an extra Sb atom in hydrogenated amorphous silicon, with 10% H, charge +1, Fermi level at mid-gap, mean over cells' lowest sites
functional: DFT (r2SCAN)
remark: not checked against measurements; a learned potential made the glass; the glass settled further in some cells
solution energy with bulk antimony as the reference state: 0.02 eV
solution energy relative to an isolated Sb atom: -2.52 eV

GaSb (gallium(III) antimonide) in F$\bar{4}$3m, under uniaxial compression along [100], all other stress components relaxed
functional: DFT (PBEsol)
σ$_{true}$ (compression positive) at compressive strain ε = 12%: 4.66 GPa
σ$_{true}$ (compression positive) at compressive strain ε = 14%: 4.79 GPa
σ$_{true}$ (compression positive) at compressive strain ε = 16%: 4.77 GPa
σ$_{true}$ (compression positive) at compressive strain ε = 18%: 4.64 GPa

(110) CuBr surface, reaction Cu* + PMe3(g) → Cu(PMe3)* at a top Cu atom (originally bonded to 3 Br), 1.78 nm² surface cell
functional: rev-vdW-DF2//r²SCAN+rVV10
remark: not checked against measurements; the whole slab distorted, so it may not be the real surface
reaction energy ΔE for taking up the ligand: -1.36 eV

HfZrO4 in Pc, Ga on Hf's site next to N on O's site, polar orthorhombic phase, Hf and Zr in alternate (001) planes, charge +1, spin 1/2, on the O site with 2 Hf and 1 Zr at a mean 2.11 Å, about C1 symmetry, nucleus: Zr with 7 O at 2.04 to 2.31 Å, 3.08 Å from the atom with the most spin
functional: hybrid DFT (HSE06)
remark: the isotropic part is numerically unsure by about 3 MHz; the isotropic part lacks core polarization
isotropic hyperfine parameter a for zirconium-91: -18.5 MHz

amorphous phase of In-Ga-Zn-O with 1:4:1 cation stoichiometry, Zn atom (bonded to 5 O; to 4 O without the defect; 3.37 Å from the defect) at an O vacancy (charge +2; the missing O was bonded to 1 In, 1 Ga and 1 Zn; nearest metals Ga at 2.0 Å, Zn at 2.3 Å, In at 2.8 Å, Ga at 3.1 Å and Zn at 3.1 Å)
functional: HSE06 on r²SCAN geometries
remark: such values missed their lab check; a learned potential made the glass; includes a lasting rearrangement of the glass
⁶⁷Zn quadrupole coupling constant (C_Q): -13.0 MHz

amorphous phase of In-Ga-Zn-O with 2:1:2 cation stoichiometry, O atom (bonded to 1 In and 3 Zn; 2.66 Å from the defect) at an O vacancy (charge +2; the missing O was bonded to 2 In and 1 Zn; nearest metals In at 1.7 Å, In at 2.4 Å, Zn at 2.8 Å, Ga at 3.1 Å and Zn at 3.5 Å)
functional: LAK on r²SCAN geometries
remark: such values missed their lab check; a learned potential made the glass
¹⁷O quadrupolar coupling constant C_Q: -2.31 MHz

amorphous Ga-Zn-O with Ga:Zn = 2:1, interstitial H (charge -1; with two electrons trapped on metals)
functional: DFT (r2SCAN)
remark: not checked against measurements; a learned potential made the glass; with the core hole its sign may differ; some sites may ionize in a larger cell; some sites aren't minima in HSE06; most sites include a lasting rearrangement of the glass
1σ scatter of initial-state O 1s core-level binding-energy shifts over 34 sites, each averaged over the O (excluding hydroxyl O) within 4 Å of the defect, with respect to the same atoms in the defect-free structure: 0.12 eV

amorphous InGaZnO4, 11 O atoms (those within 4 Å of the defect) at an O vacancy (charge +2; the missing O was bonded to 4 Zn; nearest metals Zn at 2.3 Å, Zn at 2.4 Å, Zn at 2.4 Å, Zn at 3.3 Å and Zn at 3.4 Å)
functional: DFT (r2SCAN)
remark: not checked against measurements; a learned potential made the glass; without the cell's charged background, about 0.2 eV higher per unit of positive charge
average initial-state O 1s core-level binding energy shift relative to the same atoms in the defect-free structure: 0.12 eV